Crystal  System  Theory  Remark  Quadrupole coupling C_Q of ⁶⁷Zn [MHz]
amorphous gallium-zinc oxide (1:2 Ga:Zn)  Zn atom (bonded to 4 O; 2.72 Å from the defect) at an O vacancy (charge +2; the missing O was bonded to 2 Ga and 2 Zn; nearest metals Zn at 2.1 Å, Ga at 2.5 Å, Ga at 2.6 Å, Ga at 2.6 Å and Zn at 2.7 Å)  LAK on r2SCAN geometries  such values missed their lab check; a learned potential made the glass  41.0
amorphous indium-zinc oxide (1:2 In:Zn)  Zn atom (bonded to 4 O; 3.31 Å from the defect) at an O vacancy (charge 0; the missing O was bonded to 1 In and 3 Zn; nearest metals Zn at 1.7 Å, Zn at 1.8 Å, In at 2.2 Å, Zn at 2.7 Å and In at 3.0 Å)  HSE06 on r2SCAN geometries  such values missed their lab check; a learned potential made the glass; it may ionize in a larger cell; includes a lasting rearrangement of the glass  7.6